{"compound": "heavily arsenic-doped 3C-SiC (F-43m, doping concentration 3.0×10²¹ cm⁻³, 6.25% C-site substitution)", "system": "periodically doped with neutral impurities, r2SCAN cell parameters from before doping, excluding SOC", "method": "TASK on r2SCAN geometries", "remark": "the same calculation in HSE06 missed its lab check", "optical effective mass of the undoped host in the rigid-band approximation at the same electron concentration [m₀]": 0.385, "unscreened plasma frequency ħω_p (rigid-band model of the undoped host, same electron density) [eV]": 3.29}
{"compound": "SiGe (F-43m) with Tl on 3.12% of the Ge sites (7.3×10²⁰ cm⁻³)", "system": "ordered alloy, periodic array of neutral dopants, at the undoped r2SCAN lattice, no spin-orbit coupling", "method": "LAK on r2SCAN geometries", "remark": "the same calculation in HSE06 missed its lab check", "Drude effective mass for an equal density of holes in the rigid bands of the undoped host [m₀]": 0.334, "bare plasma frequency ω_p of the pristine host under rigid-band p-type doping to the same carrier density [eV]": 1.74}
{"compound": "Si (Fd-3m) with Al on 3.12% of the Si sites (1.5×10²¹ cm⁻³)", "system": "periodic array of neutral dopants, at the undoped r2SCAN lattice, no spin-orbit coupling", "method": "HSE06 on r2SCAN geometries", "remark": "this method missed its lab check", "Drude effective mass for an equal density of holes in the rigid bands of the undoped host [m₀]": 0.394, "bare plasma frequency ω_p of the pristine host under rigid-band p-type doping to the same carrier density [eV]": 2.33}
{"compound": "Si3Ge in the P-4m2 structure with 0.694% substitution of Si by As (2.5×10²⁰ cm⁻³)", "system": "ordered alloy, periodic array of neutral dopants, site beside 2 Si and 2 Ge, at the undoped r2SCAN lattice, site symmetry mm2, no spin-orbit coupling", "method": "r2SCAN", "remark": "the same calculation in HSE06 missed its lab check; another form is close in energy, and other methods may prefer it", "optical effective mass of the undoped host in the rigid-band approximation at the same electron concentration [m₀]": 0.435, "unscreened plasma frequency ħω_p (rigid-band model of the undoped host, same electron density) [eV]": 0.892}
{"compound": "4H-SiC (P63mc) with N on 2.08% of the C sites (1.0×10²¹ cm⁻³)", "system": "periodic array of neutral dopants, site beside 4 Si (quasi-cubic), at the undoped r2SCAN lattice, site symmetry 3m, no spin-orbit coupling", "method": "TASK on r2SCAN geometries", "remark": "the same calculation in HSE06 missed its lab check; another form is close in energy, and other methods may prefer it", "optical effective mass of the undoped host in the rigid-band approximation at the same electron concentration [m₀]": 0.416, "unscreened plasma frequency ħω_p (rigid-band model of the undoped host, same electron density) [eV]": 1.83}
{"compound": "Si3Ge (P-4m2) with As on 3.12% of the Ge sites (3.8×10²⁰ cm⁻³)", "system": "ordered alloy, periodic array of neutral dopants, at the undoped r2SCAN lattice, no spin-orbit coupling", "method": "TASK on r2SCAN geometries", "remark": "the same calculation in HSE06 missed its lab check; the sampled k-points may miss some valleys", "optical effective mass for the same electron doping modelled by a uniform neutralising background instead of dopants [m₀]": 0.431, "unscreened plasma frequency of the undoped host with the same number of electrons in a jellium background [eV]": 1.10}
{"compound": "2H-MoS2 (P63/mmc) with Nb on 12.5% of the Mo sites (2.3×10²¹ cm⁻³)", "system": "bulk layered crystal, periodic array of neutral dopants, at the undoped r2SCAN+rVV10 lattice, no spin-orbit coupling", "method": "LAK on r2SCAN+rVV10 geometries", "remark": "the same calculation in HSE06 missed its lab check", "Drude effective mass for an equal density of holes in the rigid bands of the undoped host [m₀]": 0.968, "bare plasma frequency ω_p of the pristine host under rigid-band p-type doping to the same carrier density [eV]": 1.81}
{"compound": "2H polytype of WSe2 (P63/mmc) with tantalum replacing 12.5% of the tungsten (2.0×10²¹ dopant atoms per cm³)", "system": "layered bulk, neutral dopants in a periodic supercell, undoped r2SCAN+rVV10 lattice parameters, without SOC", "method": "r2SCAN on r2SCAN+rVV10 geometries", "remark": "the same calculation in HSE06 missed its lab check; the sampled k-points may miss some valleys", "optical effective mass of the undoped host with the same number of holes in a jellium background [m₀]": 0.911, "bare plasma frequency ω_p of the pristine host at equal hole density in a uniform neutralising background [eV]": 1.75}
{"compound": "V-substituted 2H-MoSe2 (P63/mmc, 3.12% of Mo replaced, N_V = 5.0×10²⁰ cm⁻³)", "system": "layered bulk, neutral dopants in a periodic supercell, undoped r2SCAN+rVV10 lattice parameters, without SOC", "method": "TASK on r2SCAN+rVV10 geometries", "remark": "the same calculation in HSE06 missed its lab check; the sampled k-points may miss some valleys", "optical effective mass of the undoped host with the same number of holes in a jellium background [m₀]": 0.950, "bare plasma frequency ω_p of the pristine host at equal hole density in a uniform neutralising background [eV]": 0.856}
{"compound": "2H-MoSe2 (P63/mmc) with a substitutional P_Se density of 6.7×10²⁰ cm⁻³ (2.08% of the Se sublattice)", "system": "layered bulk, neutral dopants in a periodic supercell, undoped r2SCAN+rVV10 lattice parameters, without SOC", "method": "r2SCAN on r2SCAN+rVV10 geometries", "remark": "the same calculation in HSE06 missed its lab check; the sampled k-points may miss some valleys", "optical effective mass of the undoped host with the same number of holes in a jellium background [m₀]": 1.00, "bare plasma frequency ω_p of the pristine host at equal hole density in a uniform neutralising background [eV]": 0.961}
{"compound": "Si3Ge (space group P-4m2) with 4.17% of the Si atoms replaced by Te (1.5×10²¹ cm⁻³)", "system": "ordered alloy, periodic array of neutral dopants, site beside 2 Si and 2 Ge, at the undoped r2SCAN lattice, site symmetry mm2, no spin-orbit coupling", "method": "HSE06 on r2SCAN geometries", "remark": "this method missed its lab check; another form is close in energy, and other methods may prefer it; the sampled k-points may miss some valleys", "optical effective mass for the same electron doping modelled by a uniform neutralising background instead of dopants [m₀]": 0.422, "unscreened plasma frequency of the undoped host with the same number of electrons in a jellium background [eV]": 3.14}
{"compound": "heavily boron-doped 3C-SiC (F-43m, doping concentration 3.0×10²¹ cm⁻³, 6.25% Si-site substitution)", "system": "periodically doped with neutral impurities, r2SCAN cell parameters from before doping, excluding SOC", "method": "HSE06 on r2SCAN geometries", "remark": "this method missed its lab check", "Drude effective mass for an equal density of holes in the rigid bands of the undoped host [m₀]": 0.707, "bare plasma frequency ω_p of the pristine host under rigid-band p-type doping to the same carrier density [eV]": 2.43}
{"compound": "2H polytype of MoSe2 (P63/mmc) with vanadium replacing 12.5% of the molybdenum (2.0×10²¹ dopant atoms per cm³)", "system": "layered bulk, neutral dopants in a periodic supercell, undoped r2SCAN+rVV10 lattice parameters, without SOC", "method": "LAK on r2SCAN+rVV10 geometries", "remark": "the same calculation in HSE06 missed its lab check; the sampled k-points may miss some valleys", "optical effective mass of the undoped host with the same number of holes in a jellium background [m₀]": 1.07, "bare plasma frequency ω_p of the pristine host at equal hole density in a uniform neutralising background [eV]": 1.61}